Simulation summary

DFT (LDA) run on (110)-oriented CsCl-type MgRh surface (space group Pm-3m), t_film = 8.8 Å (remark: doubtful: it includes the strain energy of another functional's geometry) finished: surface energy per unit area = 1.83 J/m²
DFT (PBEsol) run on Fe-Co-Pd compound Fe2CoPd (space group Cmcm), (001) slab, t_film = 4.0 Å finished: surface energy per unit area = 2.10 J/m²
DFT (LDA) run on GaAs (gallium arsenide), (110) slab, t_film = 10.0 Å (remark: doubtful: it includes the strain energy of another functional's geometry) finished: surface energy per unit area = 0.81 J/m²; vs experiment: surface energy = 0.86 J/m² (zinc-blende, (110) face)
DFT (PBE) run on Lu-Re-Ni-Al compound LuReNiAl (space group F-43m), (110) slab, t_film = 8.9 Å (remark: doubtful: it includes the strain energy of another functional's geometry) finished: surface energy per unit area = 1.02 J/m²
DFT (PBE) run on WPdSi (tungsten palladium silicide) (space group Pnma), (010) slab, t_film = 3.6 Å finished: surface energy per unit area = 1.85 J/m²
DFT (PBE) run on (010)-oriented In4AlP4Sb surface (space group Cm), t_film = 6.3 Å finished: surface energy per unit area = 0.57 J/m²
DFT (PBE) run on (11-20)-oriented W2GeSi surface (space group P-6m2), t_film = 4.7 Å (remark: doubtful: it includes the strain energy of another functional's geometry) finished: surface energy per unit area = 1.93 J/m²
MACE-MPA-0 (machine-learned potential) run on TiCoSi (titanium cobalt silicide) (space group Pnma), (010) slab, t_film = 7.3 Å finished: surface energy per unit area = 2.65 J/m²
DFT (r2SCAN) run on (10-10)-oriented Zr2AlN MAX phase surface, t_film = 5.6 Å (remark: doubtful: it includes the strain energy of another functional's geometry) finished: surface energy per unit area = 2.07 J/m²
PBE+D3(BJ) run on (10-10)-oriented 2H-ZnSe surface, t_film = 6.9 Å finished: surface energy per unit area = 0.55 J/m²; vs experiment: ZnSe (F-43m): surface energy = 0.6 J/m² ((110) face, fracture energy, fracture experiments)
PET-OMat-S (machine-learned potential) run on Ru-Co compound RuCo6 (space group C2/m), (001) slab, t_film = 5.5 Å finished: surface energy per unit area = 2.72 J/m²
PET-MAD-S 1.6 (machine-learned potential) run on KNaI2 (potassium sodium iodide) (space group R-3m), (11-20) slab, t_film = 4.7 Å finished: surface energy per unit area = 0.18 J/m²
MACE-MPA-0 (machine-learned potential) run on In2BiTe3 (indium bismuth telluride) (space group P-3m1), (10-10) slab, t_film = 15.3 Å finished: surface energy per unit area = 0.21 J/m²
PET-OMat-S (machine-learned potential) run on (001)-oriented RbBSe3 surface (space group P21/c), t_film = 8.9 Å finished: surface energy per unit area = 0.16 J/m²
MACE-MPA-0 (machine-learned potential) run on LaFePtSi2 (lanthanum iron platinum silicide) (space group I-4m2), (100) slab, t_film = 8.2 Å finished: surface energy per unit area = 1.35 J/m²
DFT (PBE) run on Ni2Si (nickel silicide) (space group Pnma), (010) slab, t_film = 7.4 Å (remark: doubtful: it includes the strain energy of another functional's geometry) finished: surface energy per unit area = 2.05 J/m²